Simulation summary

Li7V2O2Cl9 (space group Immm) / r2SCAN+U+rVV10 / largest atomic moment: 1.50 μB / magnetisation: 0.00 T / lead of parallel spins over the best other order: -4 meV per magnetic atom